Simulation summary

At the PET-MAD-S 1.6 (machine-learned potential) level, CsI2In in No. 166 (remark: without LO-TO splitting) shows a highest phonon wavenumber at q = 0 (without LO–TO splitting) of 70 1/cm.